compound & space group & method & result \\
\hline
Co$_{4}$PtIn$_{5}$ & P4/mmm, No. 123 & r²SCAN & computed band gap including spin-orbit coupling 0.00 eV \\
Sc$_{2}$HfPt$_{3}$ & Immm, No. 71 & r²SCAN & number of 3d electrons per scandium atom in filled states 1.7; centroid of the occupied Sc 3d PDOS (E$_{F}$ = 0) -2.35 eV; number of 5d electrons per hafnium atom in filled states 3.0; centroid of the occupied Hf 5d PDOS (E$_{F}$ = 0) -3.53 eV; number of 5d electrons per platinum atom in filled states 8.9; centroid of the occupied Pt 5d PDOS (E$_{F}$ = 0) -3.82 eV \\
LaIrPtSn$_{2}$ & P4/nmm, No. 129 & r²SCAN & number of 5d electrons per platinum atom in filled states 9.1; centroid of the occupied Pt 5d PDOS (E$_{F}$ = 0) -3.31 eV; number of 5s electrons per tin atom in filled states 1.3; centroid of the occupied Sn 5s PDOS (E$_{F}$ = 0) -7.95 eV; number of 5p electrons per tin atom in filled states 2.6; centroid of the occupied Sn 5p PDOS (E$_{F}$ = 0) -3.36 eV \\
V$_{5}$Mn$_{4}$Rh & P4/mmm, No. 123 & r²SCAN & formation enthalpy -0.2 eV/atom \\
Cu$_{2}$Ag$_{4}$Au$_{5}$ & Pbam, No. 55 & r²SCAN & Cu 3d partial density of states at the Fermi level per eV per Cu atom 0.098; Ag 4d partial density of states at the Fermi level per eV per Ag atom 0.039; Au 5d partial density of states at the Fermi level per eV per Au atom 0.072 \\
LiBaClF$_{2}$ & Cmcm, No. 63 & r²SCAN & ΔE(VB1–VB2) 0.13 eV \\
V$_{12}$IrSi$_{3}$ & Pmmm, No. 47 & r²SCAN & CIELAB lightness 83; CIE a* 0.00; color parameter b* 2; chroma in the CIE L*a*b* colour space 2 \\
Y$_{4}$RhIr$_{3}$ & P4/mmm, No. 123 & r²SCAN & reflectivity at 450 nm 31 %; reflectivity at 550 nm 54 %; reflectivity at 633 nm 65 %; reflectivity at 650 nm 66 % \\
Ca$_{4}$Mg$_{4}$Fe$_{3}$H$_{22}$ & P$\bar{4}$3m, No. 215 & r²SCAN shifted to the HSE06 gap & long-wavelength refractive index 1.97; high-frequency relative permittivity 3.87; RI at 589 nm 2.01; Abbe number 32; lowest photon energy with direct absorption coefficient α$_{dir}$ ≥ 1 μm⁻¹ 4.17 eV; computed onset energy in excess of the band gap E$_{g}$ 0.36 eV \\
KLiNp2Cl8 & P-1 & r²SCAN+rVV10 & first-neighbor distance r(Li–Cl) 2.53 Å; first-neighbor distance r(Np–Cl) 2.69 Å; first-neighbor distance r(K–Cl) 3.01 Å \\
Li$_{3}$LaTe$_{3}$ & R$\bar{3}$, No. 148 & r²SCAN+rVV10 shifted to the HSE06 gap & refractive index perpendicular to the c axis at 589 nm 2.66; refractive index n in the crystallographic c direction at λ = 589 nm 2.70 \\
Ba5BiAs2 & I4/mcm & r²SCAN+rVV10 & ħω_p 0.32 eV; square root of the mean-square Fermi velocity 1.95 ×10⁵ m/s; ρλ 963 ×10⁻¹⁶ Ω m²; lowest free-carrier plasma energy 0.28 eV; largest principal plasma frequency 0.34 eV; product of resistivity and electron mean free path along the most favourable axis 885 ×10⁻¹⁶ Ω m² \\